DFT results

Crystal	Space group	Case	Theory	Remark	Relative reduction in κph (300 K) [%]	Increase in thermal resistivity at 300 K [m K/kW]
3C-SiC	#216	calcium-on-silicon substitution (Ca_Si), 1 × 10²⁰ cm⁻³ defects in the -1 charge state, 1 unpaired electron each, excluding scattering by free carriers	PBEsol (partly with r2SCAN force constants) + T-matrix and Boltzmann transport	the same calculation in r2SCAN missed its lab check on dopants that give free carriers; the defect's scattering is probably a little low; leaves out scattering by the defect's spin or reorientation; may not be converged in the phonon mesh; from a small supercell, whose images affect the defect strongly; sensitive to a small gap between the defect's levels	64	3.7
C	#227	calcium at a substitutional site (Ca_C), 1 × 10²⁰ cm⁻³ defects in the -1 charge state, 1 unpaired electron each, excluding scattering by free carriers	HSE06 (partly with r2SCAN force constants) + T-matrix and Boltzmann transport	the same calculation in r2SCAN missed its lab check on dopants that give free carriers; leaves out scattering by the defect's spin or reorientation; from a small supercell, whose images affect the defect strongly	81	1.6
wurtzite AlN	P63mc	Ti on Al's site, neutral, 1 unpaired electron, 1e20 defects/cm³, averaged over directions	HSE06 (partly with r2SCAN force constants) + T-matrix and Boltzmann transport	the same calculation in r2SCAN missed its lab check; leaves out scattering by the defect's spin or reorientation	47	2.6
alpha-Al2O3	-	hydrogen-on-oxygen substitution (H_O), charge state -1, off-site H (interstitial–vacancy-like), free-carrier scattering neglected, defect concentration 1×10²⁰ cm⁻³, directionally averaged	r2SCAN + T-matrix and Boltzmann transport	this method missed its lab check on dopants that give free carriers; the defect's scattering is probably a little low	24	8.1